{"compound": "cubic YMg(111) on hexagonal C(0001)", "method": "r²SCAN+rVV10", "work of separation [J/m²]": 1.03, "shortest distance across [Å]": 2.56, "contact potential [eV]": -1.53}
{"compound": "cubic PbS(100) with an orthorhombic Ba₂PdF₆(100) overlayer", "method": "r²SCAN+rVV10 with HSE06 band edges", "valence offset (film less substrate) [eV]": -3.00}
{"compound": "Si/Si₀.₇₅Ge₀.₂₅(001) heterojunction with Cl incorporated interstitially at the interface", "system": "1.66×10¹⁴/cm²", "method": "HSE06 hybrid DFT", "remark": "the alloy is an ordered stand-in", "energy relative to the main interface site (as an interstitial, in the interior of Si0.75Ge0.25) [eV]": 0.05, "energy relative to the main interface site (as an interstitial, in the interface) [eV]": 0.00, "energy relative to the main interface site (as an interstitial, in the interior of Si) [eV]": 0.03}
{"compound": "P21/m ZrS3(001) on Pbca HfO2(011)", "method": "r²SCAN+rVV10", "work of separation [J/m²]": 0.45, "shortest distance across [Å]": 2.85, "interface dipole [eV]": -0.68}
{"compound": "β-Mo₂N(001) on cubic HfO₂(111)", "method": "r²SCAN+rVV10", "remark": "this method failed a lab check: work of separation", "work of separation [J/m²]": 1.86}
{"compound": "AlN(10−10) covered by RuAl(110)", "method": "r²SCAN+rVV10", "remark": "this method failed its lab check", "work of separation [J/m²]": 2.54, "work of adhesion (at most twice the metal's surface energy) [J/m²]": 2.54, "contact angle [degrees]": 93}
{"compound": "trigonal PtS₂(0001) on β-TeO₃(0001)", "method": "r²SCAN+rVV10", "work of separation [J/m²]": 2.16, "shortest distance across [Å]": 1.47, "interface dipole [eV]": -2.46}
{"compound": "C₄₉-TiSi₂ in contact with Si(111), with interfacial Hf", "method": "r2SCAN meta-GGA", "interface energy [J/m²]": 0.95}
{"compound": "1L-CdI₂/1L-Cu₂WS₄", "method": "r²SCAN+rVV10 with HSE06 band edges", "remark": "this method failed a lab check: barrier for holes", "hole barrier from the lower sheet into the upper [eV]": 0.307}
{"compound": "cubic BaNbO₃(100) contact on tetragonal Ga₂Te₅(121)", "method": "r²SCAN+rVV10 with HSE06 band edges", "remark": "this method failed a lab check: a barrier's change between two metals on one substrate", "electron barrier [eV]": 0.10, "hole barrier [eV]": 1.39}
{"compound": "Pt2Sn3 on 6H-SiC(000-1)", "method": "r²SCAN with HSE06 band edges", "remark": "this method failed its lab check", "electron barrier [eV]": 1.08, "hole barrier [eV]": 1.83}
{"compound": "CaFe2O4-type SrIn₂O₄(001) with a sillenite Bi₁₂GeO₂₀(100) overlayer", "method": "r²SCAN+rVV10 with HSE06 band edges", "valence offset (film less substrate) [eV]": 0.47}